A Ga atom (bonded to 4 O; 3.94 Å from the defect) at an O vacancy (charge +2; the missing O was bonded to 2 In and 1 Zn; nearest metals In at 2.2 Å, In at 2.3 Å, Zn at 2.5 Å, Zn at 2.9 Å and Ga at 3.5 Å) in amorphous In-Ga-Zn oxide (In:Ga:Zn = 2:1:2) was studied in r2SCAN (remark: such values missed their lab check; a learned potential made the glass), where its gallium-71 quadrupolar coupling C_Q equals -17.6 MHz and its EFG asymmetry parameter η equals 0.27. Within LAK on r2SCAN geometries, an O atom (bonded to 1 Ga and 3 Zn; 3.74 Å from the defect) at interstitial H (charge -1; as a hydroxyl; nearest metals Zn at 2.4 Å, Zn at 2.4 Å, Zn at 2.5 Å, Zn at 2.8 Å and In at 2.9 Å) in amorphous indium gallium zinc oxide with an atomic ratio of In:Ga:Zn = 1:1:2 (remark: such values missed their lab check; a learned potential made the glass; it may ionize in a larger cell; metals trap two of the electrons, and in HSE06 such forms are almost never as stable as charge +1; includes a lasting rearrangement of the glass) is found to have a ¹⁷O QCC (C_Q) of -1.90 MHz. the reaction (CH3)2NNH2* → N(CH3)2* + NH2* on Ru(0001) precovered with 1.3 hfac per nm² (1.59 nm² cell, hfac: hexafluoroacetylacetonate) was studied in rev-vdW-DF2 (remark: this method missed its lab check on clean surfaces' barriers; any barrier to entering the layer is left out), where its energy of the activated complex relative to the reactant in the gas phase equals -1.91 eV. An O atom (bonded to 2 In and 1 Ga; to 1 In and 2 Ga without the defect; 3.01 Å from the defect) at an O vacancy (charge 0; the missing O was bonded to 3 Ga; nearest metals Ga at 1.4 Å, Ga at 1.6 Å, Ga at 2.3 Å, In at 3.2 Å and In at 3.7 Å) in amorphous In-Ga oxide (In:Ga = 1:2) was studied in HSE06 on r2SCAN geometries (remark: such values missed their lab check; a learned potential made the glass; includes a lasting rearrangement of the glass), where its ¹⁷O QCC (C_Q) equals 2.94 MHz. one extra Sr atom in amorphous SiC:H containing 42% H (for q = +2, averaged over cells with only the lowest-energy site of each counted) was studied in r2SCAN (remark: the glass is a bond-switching model), where its total spin moment M_tot equals 0.0 μB. Within HSE06, interstitial Fe in HfO2 in Pca21 (remark: a lower state may be missing; this method missed its lab check) is found to have a lowest thermodynamically stable charge state of -2 e. Within r2SCAN-D4/SMD//B3LYP-D4, the aqueous oxidation of the Si-C bond of Si(OSiH3)(OH)2-CH3 (a cluster model of a low-k organosilicate) by peracetic acid (3 further explicit waters, etchant at 1 mol/L, multistep oxidation) (remark: this method missed its lab check) is found to have a ΔG(separated reactants → reactant complex) at 25 °C of 13.4 kJ mol⁻¹, a Gibbs free energy of the first transition state (Si-O bond formation and 4 H transfers) relative to the separated reactants at 25 °C of 90.7 kJ mol⁻¹, a G_rel of the intermediate (adduct, 25 °C, separated reactants as reference) of 57.8 kJ mol⁻¹, a Gibbs energy of the second transition state relative to the separated reactants (C-O forms, Si-C breaks, O-O breaks and 3 H transfers, 25 °C) of 95.7 kJ/mol and a G_rel of the product complex (25 °C, reference: infinitely separated reactants) of -316.4 kJ mol⁻¹. The reaction O-H* + O-Ta(NtBu)(NEt2)2* → (O)2Ta(NtBu)(NEt2)* + HNEt2 (later ligand exchange; following O-H* + Ta(NtBu)(NEt2)3 → O-Ta(NtBu)(NEt2)2* + HNEt2; the grafted Ta is bonded to one O and two OH of the surface) on hydroxylated α-Al₂O₃(0001) with 15.3 bridging OH per nm² (A_cell = 1.37 nm²) was studied in rev-vdW-DF2//r2SCAN+rVV10 (remark: r2SCAN+rVV10 missed its lab check on barriers), where its forward barrier relative to the initial state of the path equals 0.07 eV and its ΔE‡_rev (adsorbed products → TS) equals 0.03 eV. Within DD-PBE0, Cl on O's site in amorphous Ga2O3 (at an O site originally bonded to Ga at 1.90 Å, Ga at 1.90 Å, Ga at 1.98 Å) (remark: a learned potential made the glass; not checked against measurements; one site in one model) is found to have a reaction energy for filling the oxygen vacancy with ½Cl₂ (charge state 0 → +1, Fermi level at the CBM, negative if favorable) of -0.44 eV. Within r2SCAN+rVV10 + harmonic transition-state theory on rescaled r2SCAN geometries and vibrations, migration of the B interstitial in Al₂Pt in No. 225 (lowest-energy state has B occupying a Pt site with that Pt displaced, partial pressures of B₂H₆ and H₂ both 1 bar, assuming dilute solution and no compound) (remark: not checked against measurements; the lowest interstitial has a host atom off its site, which may take a high barrier to reach; in the undisturbed crystal it would dissolve less, bind to vacancies much more strongly and perhaps move faster; reaching this path from the most stable site may cost more) is found to have a log₁₀[Φ/(atoms m⁻¹ s⁻¹)] at 100 °C of -8.7 and a log₁₀[Φ/(atoms m⁻¹ s⁻¹)] at 400 °C of 7.8. gaseous WF5 (name: tungsten pentafluoride) was studied in G0W0@ωB97X-D3(BJ)//ωB97X-D3(BJ) (remark: not checked against measurements), where its electron binding energy of occupied level 13, numbered downward from the highest with degenerate levels taken together equals 36.9 eV, its electron binding energy of occupied level 14, numbered downward from the highest with degenerate levels taken together equals 37.6 eV and its electron binding energy of occupied level 15, numbered downward from the highest with degenerate levels taken together equals 38.5 eV. Within B3LYP-D4/C-PCM, the second transition state in the aqueous cleavage of the Si-Sb bond of SiH2(OH)-SbH2 (a cluster model of antimony-doped silicon) by HF with H3O⁺ (3 further explicit waters, etchant at 1 mol/L, its parts already together, associative path; at this point: Si-Sb breaks and H transfer) is found to have a length of the Si–Sb bond to the leaving group of 3.498 Å and a modulus of the imaginary frequency ωi of 128 cm^-1. Within r2SCAN on HSE06 geometries, a pair made of Ti incorporated on the Zr sublattice and an O self-interstitial in baddeleyite (O₂Zr) (charge +1, spin 1/2, about C1 symmetry, nucleus: Ti with 7 O at 1.87 to 2.35 Å, part of the defect, 2.98 Å from the atom with the most spin) (remark: not checked against measurements) is found to have a nuclear quadrupole coupling constant CQ of ⁴⁷Ti of 16.5 MHz. Within r2SCAN, an H-decorated N dangling bond with two Si neighbours near the interface of Si₃N₄ on the polar surfaces of GaN (Si₃N₄/GaN interface #2 (N-polar, (000-1)), 3.4 Å on the amorphous Si₃N₄ side) (remark: one site in one model; a lower structure may be missing; not checked against measurements) is found to have a H binding energy Eb (free-atom reference, positive if bound, EF at GaN midgap) of 4.26 eV and an E_bind(H) (isolated-atom reference, exothermic positive, EF = E_CBM of GaN) of 3.17 eV. Within ωB97X-D3(BJ), the bimolecular gas-phase exchange CuI + SiCl₄ → CuCl + SiCl₃I is found to have a Cu–I bond distance (reacting bond, first reactant) of 2.37 Å, a Mayer bond order of the reacting Cu-I bond in the first reactant of 1.04, a q_Hirshfeld(Cu) in the first reactant of 0.36 e, a length of the reacting Si–Cl bond in the second reactant of 2.02 Å, a Mayer bond order in reactant 2 of the Si–Cl bond involved in the reaction of 1.25 and a Hirshfeld (stockholder) charge of silicon in the second reactant of 0.34 e. Within collision-limit rate theory on r2SCAN-D4//ωB97X-D3(BJ), the protolytic elimination of HF from Hf(OH)₂F₂ + H₂O to form Hf(OH)₃F in the gas phase (remark: the same calculation in ωB97M-V missed its lab check on rates; no saddle was found, and the real rate may be far lower) is found to have a log10 of an upper bound on the high-pressure-limit rate coefficient in cm³ molecule⁻¹ s⁻¹ at 100 °C of -16.8, a log10 of an upper bound on the high-pressure-limit rate coefficient in cm³ molecule⁻¹ s⁻¹ at 200 °C of -15.1, a log10 of an upper bound on the high-pressure-limit rate coefficient in cm³ molecule⁻¹ s⁻¹ at 300 °C of -14.0 and a log10 of an upper bound on the high-pressure-limit rate coefficient in cm³ molecule⁻¹ s⁻¹ at 400 °C of -13.2. Within ωB97M-V//r2SCAN+rVV10, HBr on Si(111) whose top Si atoms each carry one F (molecular adsorbate, areal density 0.87 nm⁻²) (remark: not checked against measurements; an idealized termination) is found to have a binding energy to the surface (negative if bound) of -0.12 eV. F incorporated on the O sublattice in α-quartz GeO₂ (spin magnetic moments of 0 and 1 μB in charge states +1 and 0, respectively) was studied in r2SCAN (remark: one charge is never the lowest (negative U)), where its offset ΔQ of the potential energy curve minima for charge states +1 and 0 equals 6.34 amu^½ Å and its ΔR_max between charge states +1 and 0 equals 0.74 Å. Cu incorporated on the Ta sublattice in ferroelectric LiO₃Ta in No. 161 was studied in DD-RSH-CAM, where its closest copper–oxygen distance, charge state -3 equals 2.01 Å, its displacement of Cu from the lattice site in charge state -3 equals 0.10 Å, its closest copper–oxygen distance, charge state -4 equals 2.13 Å and its displacement of Cu from the lattice site in charge state -4 equals 0.10 Å. the reaction H2O* → OH* + H* on Mo(110) precovered with 2.9 (CH3)3CN per nm² (1.75 nm² cell) was studied in harmonic transition-state theory on RPBE//rev-vdW-DF2 (remark: any barrier to entering the layer is left out), where its log10 of the probability of reaction per impinging gas molecule at 300 °C, provided the layer does not block it equals -6.2. Within PBEsol, wurtzite Al0.67Sc0.33N with Mg on 8.33% of the cation sites and Si on 8.33% of the cation sites (stress-free, one quasi-random Al24Sc16Si4Mg4N48 cell, uniform polarization reversal through the layered hexagonal structure) (remark: not checked against measurements) is found to have a ferroelectric switching barrier of 61.9 meV per formula unit, an energy of the switched state relative to the initial state, with the dopant sites unchanged of 4.7 meV per formula unit and a spontaneous polarization Ps (half the switched charge along c) of 108.1 μC/cm². Within r2SCAN, an O atom (bonded to 2 Ga and 1 Zn; 2.56 Å from the defect) at an O vacancy holding two H (charge 0; as two H on metals; the missing O was bonded to 2 In, 1 Ga and 1 Zn; nearest metals In at 2.0 Å, Ga at 2.3 Å, Zn at 2.6 Å, In at 2.6 Å and Zn at 3.5 Å) in amorphous InGaZnO4 of low density (4.75 g/cm³) (remark: such values missed their lab check; a learned potential made the glass; includes a lasting rearrangement of the glass) is found to have a ¹⁷O QCC (C_Q) of 5.01 MHz and an EFG asymmetry parameter η of 0.88. gaseous [IrCl(cod)]2 (cod: 1,5-cyclooctadiene) was studied in PBE0-D3(BJ), where its magnitude of the dipole moment equals 2.79 D and its theoretical E_LUMO − E_HOMO equals 4.30 eV. Within r2SCAN, B migration by the interstitial mechanism in ZrSi2 in Cmcm (at rest B takes a site of Si and pushes that atom out, at the highest saddle for diffusion in three dimensions, B next to 3 Si and 3 Zr) is found to have a B vibrational energy ħω (lowest of three modes, frozen host lattice) of 49 meV, a B vibrational energy ħω (middle of three modes, frozen host lattice) of 67 meV and a highest vibrational mode energy ħω of B (host atoms fixed) of 93 meV.